We ran DFT-PBEsol on the (001) facet of MnSb2 (Pa-3) (6.5 Å thick film) and found that its average nearest-neighbor distance is 2.646 Å, its slab thickness d between the centres of the outermost atoms is 3.278 Å and its shortest interatomic distance is 2.646 Å.
When a Sb dopant on a P site in chalcopyrite-type CuPN2 (1/10 substitution) is calculated with DFT-r2SCAN, the a is 4.492 Å, the c lattice constant is 7.854 Å, the doped-site bond distance d_avg, averaged over the 4 nearest neighbours is 1.962 Å and the relative change in volume per atom is 3.526 %.
When the (001) facet of SbP5 (P21/m) (5.4 Å thick film) is calculated with PBEsol+D3(BJ), the conduction band minimum below the vacuum level is 4.3 eV.
We ran HISS on the (110) facet of Sc3Te2Se2 (C2/m) (11.1 Å thick film) (remark: doubtful: it includes the strain energy of another functional's geometry) and found that its specific surface energy is 0.6 J m⁻².